We ran r2SCAN on a Zn atom (bonded to 4 O; 3.90 Å from the defect) at an O vacancy with two H 4.3 Å away (charge 0; as two H on metals; the missing O was bonded to 4 In; the metals nearest to the vacant site are In at 2.2 Å, In at 2.7 Å, In at 2.7 Å, In at 2.9 Å and Zn at 3.0 Å) in amorphous oxide of In and Zn in the atomic ratio 1:2 (remark: such values missed their lab check; a learned potential made the glass; includes a lasting rearrangement of the glass) and found that its ⁶⁷Zn NMR quadrupolar coupling parameter C_Q is 12.0 MHz and its EFG asymmetry parameter η is 0.61. When a Zn atom (bonded to 5 O; 3.87 Å from the defect) at an O vacancy (charge 0; the missing O was bonded to 4 Zn; nearest metals Zn at 1.6 Å, Zn at 1.7 Å, Zn at 1.8 Å, Zn at 2.0 Å and Zn at 3.4 Å) in amorphous oxide of In and Zn in the atomic ratio 1:5 is calculated with r2SCAN (remark: such values missed their lab check; a learned potential made the glass), the ⁶⁷Zn NMR quadrupolar coupling parameter C_Q is 11.6 MHz and the EFG asymmetry parameter η is 0.62. We ran LAK on r²SCAN geometries on a Zn atom (bonded to 4 O; 3.61 Å from the defect) at an O vacancy holding two H (charge 0; as two H on metals; the missing O was bonded to 2 Ga and 1 Zn; nearest metals Ga at 1.8 Å, Ga at 2.4 Å, Zn at 2.6 Å, Ga at 3.0 Å and Ga at 3.6 Å) in amorphous In-Ga-Zn-O (In:Ga:Zn = 1:4:1) (remark: such values missed their lab check; a learned potential made the glass; includes a lasting rearrangement of the glass) and found that its ⁶⁷Zn NMR quadrupolar coupling parameter C_Q is -21.7 MHz. We ran HSE06 on r²SCAN geometries on a Zn atom (bonded to 4 O; 3.78 Å from the defect) at an O vacancy (charge 0; the missing O was bonded to 4 Zn; nearest metals Zn at 1.7 Å, Zn at 1.8 Å, Zn at 2.0 Å, Zn at 3.1 Å and Zn at 3.3 Å) in amorphous oxide of Ga and Zn in the atomic ratio 1:2 (remark: such values missed their lab check; a learned potential made the glass) and found that its ⁶⁷Zn NMR quadrupolar coupling parameter C_Q is 20.0 MHz. When a Zn atom (bonded to 4 O at 1.93 to 2.02 Å) in amorphous oxide of In and Zn in the atomic ratio 2:1 (defect-free, quenched sample 8) is calculated with HSE06 on r²SCAN geometries (remark: such values missed their lab check; a learned potential made the glass), the ⁶⁷Zn NMR quadrupolar coupling parameter C_Q is 15.5 MHz. We ran LAK on r²SCAN geometries on a Zn atom (bonded to 5 O; 3.78 Å from the defect) at two interstitial H from a split H2 (charge 0; as one H on metal and a hydroxyl; the metals nearest to either H are Zn at 1.7 Å, Zn at 2.0 Å, In at 2.5 Å, In at 2.6 Å and In at 2.6 Å) in amorphous In-Ga-Zn-O (In:Ga:Zn = 5:1:3) (remark: such values missed their lab check; a learned potential made the glass) and found that its ⁶⁷Zn NMR quadrupolar coupling parameter C_Q is 10.4 MHz. When a Zn atom (bonded to 4 O; to 5 O without the defect; 3.11 Å from the defect) at interstitial H (charge +1; as a hydroxyl; nearest metals Zn at 2.3 Å, Zn at 2.3 Å, Zn at 2.4 Å, Zn at 2.6 Å and Zn at 2.9 Å) in amorphous oxide of Ga and Zn in the atomic ratio 1:5 is calculated with HSE06 on r²SCAN geometries (remark: such values missed their lab check; a learned potential made the glass; the sign means little, as η is near 1), the ⁶⁷Zn NMR quadrupolar coupling parameter C_Q is 9.4 MHz. We ran LAK on r²SCAN geometries on a Zn atom (bonded to 4 O; 3.56 Å from the defect) at an O vacancy holding one H (charge -1; as H on metal; the missing O was bonded to 2 In and 1 Ga; nearest metals In at 1.9 Å, Ga at 1.9 Å, In at 2.4 Å, Zn at 2.6 Å and Zn at 3.3 Å) in amorphous In-Ga-Zn-O (In:Ga:Zn = 2:1:3) (remark: such values missed their lab check; a learned potential made the glass; it may ionize in a larger cell; metals trap two of the electrons, and in HSE06 such forms are almost never as stable as charge +1; the sign means little, as η is near 1) and found that its ⁶⁷Zn NMR quadrupolar coupling parameter C_Q is 13.1 MHz. When a Zn atom (bonded to 4 O; 3.93 Å from the defect) at an O vacancy with one H 2.2 Å away (charge -1; as H on metal; the missing O was bonded to 1 In and 3 Zn; the metals nearest to the vacant site are Zn at 1.5 Å, In at 1.9 Å, Zn at 2.4 Å, Zn at 2.5 Å and Zn at 3.7 Å) in amorphous In-Ga-Zn oxide (In:Ga:Zn = 2:1:2) is calculated with r2SCAN (remark: such values missed their lab check; a learned potential made the glass; metals trap two of the electrons, and in HSE06 such forms are almost never as stable as charge +1), the ⁶⁷Zn NMR quadrupolar coupling parameter C_Q is 14.2 MHz and the EFG asymmetry parameter η is 0.08. When a Zn atom (bonded to 4 O; 3.83 Å from the defect) at an O vacancy holding one H (charge +1; as H on metal; the missing O was bonded to 1 In and 2 Zn; nearest metals Zn at 1.9 Å, Zn at 1.9 Å, In at 2.8 Å, Ga at 3.2 Å and Ga at 3.4 Å) in amorphous In-Ga-Zn-O (In:Ga:Zn = 1:1:2) is calculated with LAK on r²SCAN geometries (remark: such values missed their lab check; a learned potential made the glass), the ⁶⁷Zn NMR quadrupolar coupling parameter C_Q is 49.3 MHz. When a Zn atom (bonded to 3 O; to 4 O without the defect; 3.83 Å from the defect) at interstitial H (charge -1; as a hydroxyl; nearest metals Zn at 2.4 Å, In at 2.6 Å, In at 2.6 Å, In at 2.7 Å and In at 2.9 Å) in amorphous In-Zn oxide (In:Zn = 5:1) is calculated with r2SCAN (remark: such values missed their lab check; a learned potential made the glass; metals trap two of the electrons, and in HSE06 such forms are almost never as stable as charge +1; includes a lasting rearrangement of the glass), the ⁶⁷Zn NMR quadrupolar coupling parameter C_Q is -15.5 MHz and the EFG asymmetry parameter η is 0.19. When a Zn atom (bonded to 4 O; to 3 O without the defect; 3.58 Å from the defect) at an O vacancy (charge +2; the missing O was bonded to 2 Ga and 1 Zn; nearest metals Zn at 2.0 Å, Ga at 2.2 Å, Ga at 2.9 Å, Zn at 3.3 Å and Ga at 3.5 Å) in amorphous Ga-Zn oxide (Ga:Zn = 1:1) is calculated with HSE06 on r²SCAN geometries (remark: such values missed their lab check; a learned potential made the glass), the ⁶⁷Zn NMR quadrupolar coupling parameter C_Q is 43.1 MHz. When a Zn atom (bonded to 5 O; to 4 O without the defect; 3.26 Å from the defect) at interstitial H (charge -1; as H on metal; nearest metals In at 1.8 Å, In at 2.3 Å, Ga at 2.4 Å, Ga at 2.7 Å and Ga at 3.1 Å) in amorphous In-Ga-Zn-O (In:Ga:Zn = 1:3:2) is calculated with LAK on r²SCAN geometries (remark: such values missed their lab check; a learned potential made the glass; usually not the lowest form at this charge; includes a lasting rearrangement of the glass), the ⁶⁷Zn NMR quadrupolar coupling parameter C_Q is 37.5 MHz. We ran HSE06 on r²SCAN geometries on a Zn atom (bonded to 4 O and 1 H; to 4 O without the defect; 2.02 Å from the defect) at an O vacancy holding one H (charge -1; as H on metal; the missing O was bonded to 1 Ga and 3 Zn; nearest metals Ga at 1.8 Å, Zn at 2.0 Å, Zn at 2.0 Å, Zn at 2.6 Å and In at 3.3 Å) in amorphous In-Ga-Zn oxide (In:Ga:Zn = 1:3:6) (remark: such values missed their lab check; a learned potential made the glass; it may ionize in a larger cell; metals trap two of the electrons, and in HSE06 such forms are almost never as stable as charge +1) and found that its ⁶⁷Zn NMR quadrupolar coupling parameter C_Q is 38.0 MHz. We ran HSE06 on r²SCAN geometries on a Zn atom (bonded to 4 O at 1.95 to 1.99 Å) in amorphous oxide of In and Zn in the atomic ratio 1:1 (defect-free, quenched sample 5) (remark: such values missed their lab check; a learned potential made the glass) and found that its ⁶⁷Zn NMR quadrupolar coupling parameter C_Q is 12.7 MHz. When a Zn atom (bonded to 4 O at 1.90 to 2.05 Å) (the higher in coupling of 2 such) in amorphous oxide of In and Zn in the atomic ratio 1:3 (defect-free, quenched sample 6) is calculated with HSE06 on r²SCAN geometries (remark: such values missed their lab check; a learned potential made the glass), the ⁶⁷Zn NMR quadrupolar coupling parameter C_Q is 22.2 MHz. We ran r2SCAN on a Zn atom (bonded to 4 O; 2.72 Å from the defect) at interstitial H (charge -1; as H on metal; nearest metals Ga at 1.6 Å, In at 2.6 Å, Ga at 2.7 Å, Zn at 2.7 Å and Ga at 2.8 Å) in amorphous In-Ga-Zn-O (In:Ga:Zn = 2:1:1) (remark: such values missed their lab check; a learned potential made the glass; usually not the lowest form at this charge) and found that its ⁶⁷Zn NMR quadrupolar coupling parameter C_Q is 29.5 MHz and its EFG asymmetry parameter η is 0.24. When a Zn atom (bonded to 4 O; to 5 O without the defect; 3.73 Å from the defect) at an O vacancy with one H 2.5 Å away (charge -1; as H on metal; the missing O was bonded to 4 In; the metals nearest to the vacant site are In at 1.9 Å, In at 2.0 Å, In at 2.5 Å, In at 2.7 Å and Ga at 3.6 Å) in low-density non-crystalline InGaZnO4 (mass density 5.53 g/cm³) is calculated with HSE06 on r²SCAN geometries (remark: such values missed their lab check; a learned potential made the glass; metals trap two of the electrons, and in HSE06 such forms are almost never as stable as charge +1; includes a lasting rearrangement of the glass), the ⁶⁷Zn NMR quadrupolar coupling parameter C_Q is 13.5 MHz. When a Zn atom (bonded to 4 O at 1.95 to 2.05 Å) (the highest in coupling of 3 such) in amorphous In-Ga-Zn oxide (In:Ga:Zn = 1:1:4) (defect-free, quenched sample 5) is calculated with r2SCAN (remark: such values missed their lab check; a learned potential made the glass), the ⁶⁷Zn NMR quadrupolar coupling parameter C_Q is 17.9 MHz and the EFG asymmetry parameter η is 0.55. When a Zn atom (bonded to 4 O; to 5 O without the defect; 2.75 Å from the defect) at interstitial H (charge +1; as a hydroxyl; nearest metals Ga at 2.5 Å, Ga at 2.6 Å, Ga at 2.6 Å, Zn at 2.7 Å and In at 2.8 Å) in amorphous In-Ga-Zn-O (In:Ga:Zn = 2:3:1) is calculated with HSE06 on r²SCAN geometries (remark: such values missed their lab check; a learned potential made the glass), the ⁶⁷Zn NMR quadrupolar coupling parameter C_Q is 21.2 MHz. When a Zn atom (bonded to 4 O; 2.10 Å from the defect) at an O vacancy (charge +2; the missing O was bonded to 1 In, 1 Ga and 1 Zn; nearest metals Ga at 2.1 Å, Zn at 2.1 Å, In at 2.2 Å, Ga at 3.1 Å and Ga at 3.3 Å) in amorphous In-Ga-Zn-O (In:Ga:Zn = 3:2:1) is calculated with HSE06 on r²SCAN geometries (remark: such values missed their lab check; a learned potential made the glass), the ⁶⁷Zn NMR quadrupolar coupling parameter C_Q is 24.0 MHz. We ran r2SCAN on a Zn atom (bonded to 4 O at 1.90 to 2.09 Å) in amorphous oxide of Ga and Zn in the atomic ratio 5:1 (defect-free, quenched sample 6) (remark: such values missed their lab check; a learned potential made the glass) and found that its ⁶⁷Zn NMR quadrupolar coupling parameter C_Q is 18.9 MHz and its EFG asymmetry parameter η is 0.70. We ran HSE06 on r²SCAN geometries on a Zn atom (bonded to 6 O; to 5 O without the defect; 3.15 Å from the defect) at an O vacancy with one H 3.6 Å away (charge -1; as H on metal; the missing O was bonded to 2 In and 1 Zn; the metals nearest to the vacant site are In at 1.6 Å, In at 2.1 Å, In at 2.2 Å, Zn at 2.6 Å and Zn at 3.1 Å) in amorphous In-Ga-Zn-O (In:Ga:Zn = 3:1:1) (remark: such values missed their lab check; a learned potential made the glass; it may ionize in a larger cell; metals trap two of the electrons, and in HSE06 such forms are almost never as stable as charge +1) and found that its ⁶⁷Zn NMR quadrupolar coupling parameter C_Q is -12.3 MHz. When a Zn atom (bonded to 3 O; to 4 O without the defect; 3.12 Å from the defect) at interstitial H (charge -1; as a hydroxyl; nearest metals Zn at 2.5 Å, Zn at 2.6 Å, Ga at 2.7 Å, In at 2.7 Å and In at 2.8 Å) in amorphous In-Ga-Zn oxide (In:Ga:Zn = 5:1:6) is calculated with LAK on r²SCAN geometries (remark: such values missed their lab check; a learned potential made the glass; it may ionize in a larger cell; metals trap two of the electrons, and in HSE06 such forms are almost never as stable as charge +1; includes a lasting rearrangement of the glass), the ⁶⁷Zn NMR quadrupolar coupling parameter C_Q is 28.9 MHz.